Q: What does GGA-PBEsol give for the ordered Y2Si0.5Ge0.5S (100) surface (I-4m2) (8.5 Å slab)?
A: The surface energy is 0.85 J/m^2.

Q: What does MACE-MPA-0 (machine-learned potential) give for the NbMo6 (0001) surface (R-3m) (6.4 Å slab)?
A: The surface energy is 3.37 J/m^2.

Task: estimate the GGA-PBEsol result for the (10-10) surface of ZrRh3Zn2 (P-3m1) (11.3 Å film).
Answer: surface energy 2.24 J/m^2

Q: What does DFT-LDA give for the Ba2SeH2 (10-11) surface (P-3m1) (6.9 Å slab) (remark: doubtful: it includes the strain energy of another functional's geometry)?
A: The surface energy is 0.69 J/m^2.